When orthorhombic carbon ditelluride (Ibam, no. 72) (at p = 6 GPa) is calculated with r2SCAN+D3(BJ), the crystallographic density Dx is 6.906 g/cm³, the avg. NN distance rNN is 2.166 Å and the average first-shell bond length around the Te site is 2.166 Å.
When rhombohedral In2S2Se (R-3m, no. 166) (at the lattice parameters of Sb2S2Se) is calculated with DFT (LDA), the calculated E_gap is 0.50 eV.